First-principles data

Task: estimate the rev-vdW-DF2 result for the band of the Ni-C stretch of C bonded to Ni and O (one mode per cell) at the reacting site after the step Ni(CO)4 → Ni(CO)3* + CO* on bare Rh(111) (1.0 nm² cell) (remark: such values missed their lab check in r2SCAN+rVV10; the product may have lower forms).
Answer: harmonic frequency 488 cm-1

Task: estimate the rev-vdW-DF2 result for the band of the O-H stretch of hydrogen-bonded OH bonded to two Hf (the higher in wavenumber of 2 such; one mode per cell) at the reacting site before the step O-H* + O-MoO2Cl* → (O)2MoO2* + HCl (earlier: MoO2Cl2 binds at O-H and loses Cl as HCl) on hydroxylated monoclinic HfO2(-111), with 2.3 terminal OH and 2.3 bridging OH per nm² (1.3 nm² cell) (remark: such values missed their lab check in r2SCAN+rVV10; other bonds also changed, which the equation doesn't show).
Answer: harmonic frequency 3524 cm-1

Q: What does r2SCAN+rVV10 give for the band of the C-C stretch of CH2 bonded to C and N (mixed with the Si-O stretch of OH bonded to Si; one mode per cell) at the reacting site after the step O-H* + SiMe3(NC4H8) → O-SiMe2(NC4H8)* + CH4 on OH-terminated amorphous SiO2 (4.1 OH nm⁻²) (in-plane cell area of 1.5 nm²) (remark: such values missed their lab check in r2SCAN+rVV10; one small patch, and a learned potential made the glass; the product may have lower forms)?
A: The harmonic frequency is 932 cm-1.

Q: What does r2SCAN+rVV10 give for the band of the O-H stretch of OH bonded to two Al (one mode per cell) at the reacting site after the step O-H* + Ru(EtCp)2 → O-Ru(EtCp)* + EtCpH on hydroxyl-covered (0001) face of alpha-Al2O3 with 15.3 bridged OH groups/nm² (in-plane cell area of 1.4 nm²) (remark: such values missed their lab check in r2SCAN+rVV10; the product may have lower forms)?
A: The harmonic frequency is 3807 cm-1, the anharmonic vibrational frequency in the Morse approximation is 3620 cm-1 and the vibrational wavenumber in the harmonic approximation with hydrogen exchanged for deuterium is 2770 cm-1.

Task: estimate the PBEsol result for the band of the wag of NH2 bonded to Si (the lower in wavenumber of 2 such; one mode per cell) at the reacting site after the step N-H* + MoO2Cl2 → N-MoO2Cl* + HCl on dimerized Si(100)-(2×1) slab with one Si–NH2 and one Si–H bond per dimer (all Si–NH2 on the same side of the row) (in-plane cell area of 1.2 nm²) (remark: the product may have lower forms).
Answer: harmonic frequency 450 cm-1

Task: estimate the r2SCAN+rVV10 result for the band of the symmetric C-H stretch of CH3 bonded to Si (3 modes per cell) at the reacting site before the step SiMe3* → SiMe2* + Me* (earlier: SiMe3(NMe2) dissociates at its bond to NMe2) on clean Ir(111) surface (in-plane cell area of 1.0 nm²) (remark: such values missed their lab check in r2SCAN+rVV10).
Answer: intensity-weighted harmonic frequency ΣI_iω_i/ΣI_i 2985 cm-1, anharmonic vibrational frequency in the Morse approximation 2855 cm-1 and vibrational wavenumber in the harmonic approximation with hydrogen exchanged for deuterium 2144 cm-1

Q: What does PBEsol give for the band of the Ga-O stretch of OH bonded to Ga (the lower in wavenumber of 2 such; one mode per cell) at the reacting site before the step O-H* + TiCl4 → O-TiCl3* + HCl on amorphous InGaZnO4 with 6.9 OH per nm² (1.2 nm² cell) (remark: such values missed their lab check in r2SCAN+rVV10; one small patch, and a learned potential made the glass)?
A: The harmonic frequency is 605 cm-1.

Q: What does r2SCAN+rVV10 give for the band of the skeletal bend at N bonded to two C and two Mo (mixed with the Mo-N stretch of N bonded to two C and two Mo; the lower in wavenumber of 2 such; one mode per cell) at the reacting site after the step NMe2* → MeN=CH2* + H* (earlier: NMe2 is adsorbed alone) on clean Mo(110) surface (in-plane cell area of 1.1 nm²) (remark: such values missed their lab check in r2SCAN+rVV10; the product may have lower forms)?
A: The harmonic frequency is 390 cm-1 and the vibrational wavenumber in the harmonic approximation with hydrogen exchanged for deuterium is 363 cm-1.